First-principles data

## monoclinic ordered Ga0.125Al0.875N in Cm, native Al interstitial (Al_i), in the growth that favours it most
r2SCAN with HSE06 band edges results
ΔEf(q = -3) with the Fermi energy at the VBM: 26.50 eV

## (0001) hexagonal Zr6SiSb2 surface in P-62m, terminated by Zr3Sb2 over Zr3Si
DFT-r2SCAN results
vacuum work function: 3.82 eV

## (100) tetragonal ordered Cd0.5Zn0.5Te surface in P-4m2, terminated by ZnTe over CdTe, from the bulk band edges
DFT-HSE06 results
IP: 5.68 eV

## (100) monoclinic Cu2HfTe3 surface in C2/m, terminated by Cu over Te
DFT-r2SCAN results
calculated forbidden gap width at the crystal surface: 0.21 eV

## (110) orthorhombic ordered HgTe0.75Se0.25 surface in Pmn2_1, terminated by HgSe over HgTe
r2SCAN+rVV10 results
surface relaxation Δz of the outer Se atoms (relative to the slab center, outward positive): 0.06 Å
surface relaxation Δz of the outer Hg atoms (relative to the slab center, outward positive): -0.66 Å

## rhombohedral Hf12ZrN7 in R-3, neutral Hf vacancy (V_Hf), site 18f at 0.05 0.88 0.33, Hf-rich
DFT-r2SCAN results
E_form: 2.88 eV

## NaZnPO4 in P21/c, interstitial Zn
r2SCAN with HSE06 band edges results
remark: further charges may be stable
N_unpaired (q = +2): 0.00
N_unpaired (q = +1): 1
N_unpaired (q = 0): 0.00

## (102) tetragonal FePt2Zn surface in P4/mmm, terminated by FePt2Zn over FePt2Zn
DFT-r2SCAN results
mean in-plane tensile surface stress: 2.9 N/m

## CaZrV2O8 in I-4m2, Zr vacancy
r2SCAN with HSE06 band edges results
remark: further charges may be stable
zero-phonon line (ZPL) for electron capture at q = -1: 2.16 eV
relaxation energy for electron capture in charge state -1: 1.93 eV

## (001) orthorhombic LiBa2Cu3O6 surface in Fmmm, terminated by 2 O over Li, from the bulk band edges
DFT-r2SCAN results
remark: The ionisation energy lies outside the usual range, so it may be wrong
IP: 5.23 eV

## Ba2TeSe2 in I4/mmm, Sb on Se's site
r2SCAN+rVV10 with HSE06 band edges results
remark: further charges may be stable
zero-phonon line (ZPL) for electron capture at q = 0: 1.04 eV
relaxation energy for electron capture in charge state 0: 0.34 eV
mean phonon energy of the q → q − 1 electron-capture transition with q = 0: 14 meV
Huang–Rhys factor (lower bound) for electron capture in the 0 charge state: 24.0
classical activation energy for non-radiative electron capture by a centre of charge 0: 0.36 eV
emission peak energy for radiative electron capture in charge state 0: 0.70 eV

## beta-Li3TaO4, Ta-on-Li antisite (Ta_Li), site 8f at 0.04 0.1 0.13
r2SCAN with HSE06 band edges results
remark: further charges may be stable
N_unpaired (q = +4): 0.00
N_unpaired (q = +2): 0.00
N_unpaired (q = +1): 1
N_unpaired (q = 0): 0.00
N_unpaired (q = -1): 1
N_unpaired (q = -2): 0.00

## orthorhombic Hf6C4As in Cmcm, neutral C vacancy (V_C), site 8f at 0 0.36 0.04, C-rich
DFT-r2SCAN results
unrelaxed E_form: 3.02 eV

## orthorhombic NaLaGa4S8 in Fddd, Mg incorporated on the Ga sublattice (Mg_Ga), site 32h at 0.09 0.3 0.25
r2SCAN with HSE06 band edges results
PL FWHM (300 K, electron capture, initial charge 0): 0.45 eV

## corundum (Al2O3), Zn-C pair (Zn_Al–C_Al)
DFT-HSE06 results
remark: C_Al–Zn_Al(-3) has rearranged away from the named sites; the host may rearrange around C_Al–Zn_Al(-3)
metastable ε(-3/-4) − Ev: 6.70 eV
metastable Ec − ε(-3/-4): 1.40 eV

## AgZn3GaS5 in P1, Zn vacancy, site 1a at 0.01 0.79 0.41
r2SCAN with HSE06 band edges results
remark: further charges may be stable
ε(+2/0) − Ev: 0.19 eV
Ec − ε(+2/0): 2.66 eV
ε(-1/-2) − Ev: 1.03 eV
Ec − ε(-1/-2): 1.82 eV

## (010) orthorhombic Bi2InS4 surface in Pbam, terminated by S over Bi
DFT-r2SCAN results
vacuum work function: 3.71 eV

## Pd0.5Zn0.5Cu in Pm-3m, random alloy
DFT-r2SCAN results
remark: The cell didn't keep the structure that is given, since its atoms lie 0.38 Å (rms) from their sites and it was strained by 12%, so its values are those of a distorted form
average volume per atom: 12.8 Å³ per atom

## trigonal BaGeTeO6 in P312, interstitial H (H_i), in the growth that favours it most
r2SCAN with HSE06 band edges results
ΔEf(q = +1) with the Fermi energy at the VBM: -2.07 eV
ΔEf(q = 0) with the Fermi energy at the VBM: 2.09 eV
ΔEf(q = -1) with the Fermi energy at the VBM: 6.04 eV

## In0.756Al0.244Sb in F-43m, chemically disordered alloy
r2SCAN+rVV10 results
average volume per atom: 33.2 Å³ per atom

## KBi2CuS4 in Cmc21, Fe on Cu's site
DFT-HSE06 results
remark: further charges may be stable
ε(+2/+1) − Ev: 0.36 eV
Ec − ε(+2/+1): 1.14 eV

## Li2SrGeS4 in I-42m, La on Sr's site, in the growth that favours it most
r2SCAN with HSE06 band edges results
remark: further charges may be stable
defect formation energy E^f for a mid-gap Fermi level: 0.13 eV

## (100) cubic HfNiIrAl surface in F-43m, terminated by NiIr over HfAl
DFT-r2SCAN results
vacuum work function: 4.50 eV

## cubic BiRhS in P2_13, As incorporated on the S sublattice (As_S)
DFT-HSE06 results
ε(0/-1) − Ev: 0.00 eV
Ec − ε(0/-1): 0.94 eV

## (101) tetragonal Zr2Ni2GaBi surface in I-42d, terminated by half a layer of Ni over ZrBi, Ni and ZrGa, from the bulk band edges
DFT-r2SCAN results
electron affinity (EA): 3.67 eV

## (001) tetragonal ordered Ba0.75Sr0.05Ca0.2 surface in P4/mmm, terminated by 2 Ba over BaCa, 2 Ba and BaCa
DFT-r2SCAN results
vacuum work function: 2.35 eV

## rhombohedral NaErS2 in R-3m, Na vacancy (V_Na), in the growth that favours it most
r2SCAN with HSE06 band edges results
remark: further charges may be stable
defect formation energy E^f for a mid-gap Fermi level: 0.17 eV

## (111) full-Heusler Ru2TiSi surface, terminated by Ru over Si, from the bulk band edges
DFT-HSE06 results
IP: 3.87 eV

## Sm in Fm-3m, (100) surface, ending in Sm over Sm
DFT-r2SCAN results
surface relaxation Δz of the outer Sm atoms (relative to the slab center, outward positive): -0.16 Å

## (001) triclinic Co(C4H6N8)(N3)2 surface in P-1, terminated by N over N, N and Co and, on the other side, terminated by N over H
r2SCAN+rVV10 results
γ_avg: 0.35 J/m²
half the trace of the mean surface stress tensor (tensile positive): 0.0 N/m

## VRhAs in Pnma, (001) surface, ending in V over As
DFT-r2SCAN results
surface relaxation Δz of the outer V atoms (relative to the slab center, outward positive): -0.29 Å

## m-HfO2, N-S pair (N_i–S_O)
DFT-HSE06 results
remark: S_O–N_i(+1) can rearrange into a lower defect; S_O–N_i can rearrange into a lower defect; N_i can rearrange into a lower defect; a level of S_O–N_i may be missing
Eb (Fermi energy at mid-gap, energy released on pairing): 0.56 eV